First-principles data

We ran HISS on an O vacancy with added 2 Cl near the interface of amorphous Al2O3 on amorphous InGaZnO4 (0.2 Å into the amorphous InGaZnO4 from interface 1) (remark: one site in one model; its depth differs with its charge; not checked against measurements) and found that its binding energy of 2 Cl relative to free atoms (positive = bound), in charge state +1 before and after is 3.57 eV.